First-principles data

Task: estimate the RPBE result for the (1 0 1) surface of LaMnSi (Pnma) (remark: on (101), next to La and Mn).
Answer: dissociative adsorption barrier of gas-phase N2 (RPBE) 0.25 eV

Task: estimate the r²SCAN+rVV10 result for As3Ga2InTe2Zn2 (Imm2).
Answer: hydrogenic donor binding energy 5.1 meV, hydrogenic donor radius 108.9 Å and ε_static (point-charge screening) 12.9

Task: estimate the r2SCAN result for Al5Cs2Ru12Sb2Zr9 (P-4m2).
Answer: surface energy of the most stable facet and termination 0.05 J/m² and work function of the most stable termination of the lowest-energy surface 1.68 eV

Q: What does HSE06 give for AsCaCoO5 (C2/c)?
A: The calculated VBM–CBM gap is 3.17 eV.